Computed values

pristine (111) facet of Al, ordered monolayer of the carboxylic acid C7HF5O2 (R-COOH → RCOO* + ½ H2, R = pentafluorophenyl) / r²SCAN+rVV10 on rev-vdW-DF2 geometries (remark: this kind of calculation missed its lab check) / molecular areal density of lowest energy per molecule (candidates 2.9, 3.63 and 4.15) 4.15 molecules/nm²
bare TiN(100), ordered monolayer of the alcohol C18H38O (R-OH → RO* + ½ H2, R = octadecyl) / r²SCAN+rVV10 on rev-vdW-DF2 geometries (remark: this kind of calculation missed its lab check) / molecular areal density of lowest energy per molecule (candidates 3.2, 3.74 and 4.48) 3.74 molecules/nm²